Crystal & Space group & System & Theory & Hole eff. mass (directional harmonic avg.) [m_e] & Strain-induced change in total energy [meV per atom] & Direction-averaged in-plane stress σip (positive for tension) [GPa] \\
\hline
Al₄InN₇Sc₂ & R3m, rhombohedral & (0001) in-plane biaxial strain of +2%, no out-of-plane cell relaxation & r²SCAN & 0.753 & 11.73 & 7.621 \\